the reaction NiCp(NO)* → Ni(NO)* + (Cp)* on Al/Ni-terminated NiAl(110) precovered with 12.8 Al per nm², 0.94 nm² cell by rev-vdW-DF2 (remark: this method missed its lab check on clean surfaces' barriers; the surface itself rearranges) -> activation barrier from the adsorbed reactant 0.01 eV, energy of the transition state relative to the gas-phase reactant -3.28 eV
surface reaction RhH(PF3)4_ads → RhH(PF3)3_ads + PF3_ads on Rh(111) with a H precoverage of 7.6 × 10¹⁴ atoms/cm², periodic surface cell of 1.57 square nanometres by optB88-vdW//rev-vdW-DF2 (remark: the same calculation in rev-vdW-DF2 missed its lab check on clean surfaces' barriers) -> activation barrier from the adsorbed reactant 0.00 eV, energy of the transition state relative to the gas-phase reactant -1.55 eV
HCOOH(ads) → CHOH(ads) + O(ads) on chd-precovered (1.3 nm⁻²) Ru(0001), 1.59 nm² cell, chd: 1,3-cyclohexadiene by optB88-vdW//rev-vdW-DF2 (remark: the same calculation in rev-vdW-DF2 missed its lab check on clean surfaces' barriers; the search may have missed a lower arrangement of the layer) -> activation barrier from the adsorbed reactant 0.66 eV
cyclo[CH(SiH3)CHCHCHCH]* + * → cyclo[CH(SiH2)CHCHCHCH]* + H* on Ni/Si-terminated NiSi(010), Miller indices referred to axes with b < a < c by optB88-vdW//rev-vdW-DF2 (remark: the same calculation in rev-vdW-DF2 missed its lab check) -> activation barrier from the adsorbed reactant 0.09 eV, energy of the transition state relative to the gas-phase reactant -2.37 eV
the reaction Al(CH3)2Cl* → Al(CH3)2* + Cl* on Al-terminated Al3Ta(110) precovered with 17.2 Al per nm², 1.4 nm² cell by RPBE//rev-vdW-DF2 -> activation barrier from the adsorbed reactant 0.26 eV, reverse activation barrier from the separately adsorbed products 0.20 eV, energy of the transition state relative to the gas-phase reactant 0.08 eV
reaction AlH2(N(CH3)2)* → AlH(N(CH3)2)* + H* on Al/Cu-terminated η2-CuAl(001) (axes b < c < a) by optB88-vdW//rev-vdW-DF2 (remark: the same calculation in rev-vdW-DF2 missed its lab check) -> activation barrier from the adsorbed reactant 0.74 eV, energy of the transition state relative to the gas-phase reactant -1.90 eV
bond-breaking step Ir(CH2CHCH2)(CO)3* → Ir(CH2CHCH)(CO)3* + H* on hydrogen-precovered iridium (211), 5.5 H nm⁻², periodic surface cell of 1.82 square nanometres by rev-vdW-DF2 (remark: this method missed its lab check on clean surfaces' barriers; an adsorbed state may be short-lived; it may split as it lands) -> activation barrier from the adsorbed reactant 0.71 eV
reaction Ti(N(CH3)2)2Cl2* → Ti(CH3NCH2)(N(CH3)2)Cl2* + H* on Si-terminated C54-TiSi2(111) precovered with 7.3 CH3 per nm², periodic surface cell of 1.36 square nanometres by optB88-vdW//rev-vdW-DF2 (remark: the same calculation in rev-vdW-DF2 missed its lab check on clean surfaces' barriers; the surface itself rearranges; the layer rearranges into a lower form than its reference; an adsorbed state may be short-lived; the layer has a lower arrangement that the search missed; counts from the reactant's rearranged layer; may include a further rebuilding of the surface) -> activation barrier from the adsorbed reactant 1.48 eV
reaction MoCp(CO)2(NO)* → Mo(CO)2(NO)* + (Cp)* on Mo(110) precovered with 9.1 CO per nm², periodic surface cell of 1.75 square nanometres by r²SCAN+rVV10//rev-vdW-DF2 (remark: the same calculation in rev-vdW-DF2 missed its lab check on clean surfaces' barriers; an adsorbed state may be short-lived; a lower path may have been missed; only an estimate, as no saddle converged) -> activation barrier from the adsorbed reactant 4.86 eV
reaction AlCl3* → AlCl2* + Cl* on Al-terminated γ-TiAl(110) precovered with 17.5 Al per nm², periodic surface cell of 1.37 square nanometres by rev-vdW-DF2 (remark: this method missed its lab check on clean surfaces' barriers) -> activation barrier from the adsorbed reactant 0.22 eV, energy of the transition state relative to the gas-phase reactant -1.28 eV, energy of the transition state less that on the clean surface, both relative to the gas 0.51 eV
N(CH3)2 dissociation step Al(N(CH3)2)3* → Al(N(CH3)2)2* + N(CH3)2* on Al-terminated RuAl(100), Cl precoverage 5.0 nm⁻², periodic surface cell of 1.61 square nanometres by optB88-vdW//rev-vdW-DF2 (remark: the same calculation in rev-vdW-DF2 missed its lab check on clean surfaces' barriers; the layer rearranges into a higher form than its reference, and a lower one may exist) -> activation barrier from the adsorbed reactant 1.50 eV
dissociation of adsorbed IrF6 into adsorbed IrF5 and F on Al/Ir-terminated IrAl(110) with 7.8 preadsorbed H atoms per nm², periodic surface cell of 1.02 square nanometres by r²SCAN+rVV10//rev-vdW-DF2 (remark: the same calculation in rev-vdW-DF2 missed its lab check on clean surfaces' barriers; the layer rearranges into a higher form than its reference, and a lower one may exist; an adsorbed state may be short-lived) -> activation barrier from the adsorbed reactant 0.01 eV
the reaction SiH3N(CH3)2* → SiH2N(CH3)2* + H* on Co/Si-terminated CoSi(100) precovered with 3.4 CH2CHCH2 per nm², 1.17 nm² cell by rev-vdW-DF2 (remark: this method missed its lab check on clean surfaces' barriers; an adsorbed state may be short-lived; it may split as it lands; the barrier may be too high, as the path starts above the reactants' lowest state; the layer rearranges into a higher form than its reference, and a lower one may exist) -> activation barrier from the adsorbed reactant 0.34 eV
reaction Hf(N(CH3)2)4(NH3)* → Hf(N(CH3)2)4(NH2)* + H* on Hf/N-terminated HfN(100) by r²SCAN+rVV10//rev-vdW-DF2 (remark: the same calculation in rev-vdW-DF2 missed its lab check; further bonds break past the saddle) -> activation barrier from the adsorbed reactant 1.41 eV
the reaction AlH(acac)* → AlH* + acac* on Al/Cu-terminated θ-CuAl2(101), acac: acetylacetonate by optB88-vdW//rev-vdW-DF2 (remark: the same calculation in rev-vdW-DF2 missed its lab check) -> activation barrier from the adsorbed reactant 1.39 eV
reaction Ti(N(CH3)2)2Cl2* → Ti(N(CH3)2)2Cl* + Cl* on Al-terminated Al3Ti(110) precovered with 17.1 H per nm², periodic surface cell of 1.4 square nanometres by r²SCAN+rVV10//rev-vdW-DF2 (remark: the same calculation in rev-vdW-DF2 missed its lab check on clean surfaces' barriers; the layer rearranges into a higher form than its reference, and a lower one may exist; the barrier may be far too high, as the path may not begin at the reactant's lowest pose; the search may have missed a lower arrangement of the layer) -> activation barrier from the adsorbed reactant 0.75 eV